DFT results

SnHgCu2Te4 (I-4) by PET-MAD-S 1.6 (machine-learned potential) → heat of formation -0.19 eV atom⁻¹
zircon scandium vanadate by MS-PBEl (remark: doubtful: it includes the strain energy of another functional's geometry) → heat of formation -2.85 eV atom⁻¹